cubic intermetallic Y2RuNi(110) (space group Fm-3m), thickness t = 4.7 Å
functional: r²SCAN
electronic DOS in a window of about ±0.2 eV centered on the Fermi energy: 0.762 states/eV per atom

rhombohedral intermetallic Co2AgAl4 (space group R-3m)
functional: PBEsol+DMFT
calculated E_gap: 0.00 eV

intermetallic PdAuAl4, (101)-oriented film, film thickness ~14 Å, {111}-oriented with respect to the parent cubic axes, In in place of the outermost Al
functional: HISS
electronic DOS in a window of about ±0.2 eV centered on the Fermi energy: 0.308 states/eV per atom

monoclinic LaPtSi2 (lanthanum platinum silicide) (space group C2/c), Ge substitutional on Si (3-fold site), substitution level 1/16
functional: SOGGA
electronic DOS in a window of about ±0.4 eV centered on the Fermi energy: 0.373 states/eV per atom

orthorhombic intermetallic RhCo6Ni2Al3 (space group Fmmm)
functional: PBEsol
remark: doubtful: it relaxed to a cell whose proportions differ from the given one's by over 8%
electronic DOS in a window of about ±0.4 eV centered on the Fermi energy: 1.195 states/eV per atom
spin polarisation of the electronic states near the Fermi level: -45.89 %
largest atomic spin magnetic moment: 1.321 μB

tetragonal Ga1 In2 P2 Sb1(100) (space group I-4m2), thickness t = 6.3 Å
functional: r²SCAN
mean NN distance: 2.515 Å
geometric slab thickness excluding atomic radii: 5.192 Å
separation of the closest pair of atoms: 2.361 Å

hexagonal intermetallic YPt2Sn(10-10) (space group P6_3/mmc), thickness t = 11.7 Å
functional: r2SCAN+rVV10+SOC
electronic DOS in a window of about ±0.2 eV centered on the Fermi energy: 0.454 states/eV per atom

trigonal intermetallic Ti2Ru2NiAl (space group P3m1), neutral Al monovacancy, 36 atoms per supercell
functional: HSE06
electronic DOS in a window of about ±0.4 eV centered on the Fermi energy: 0.484 states/eV per atom